Crystal & Space group & Theory & Lowest zone-center optical phonon frequency (negative if imaginary) [1/cm] \\
\hline
Pb3CdSSe3 & #8 & SevenNet-0 (machine-learned potential) & 16.60 \\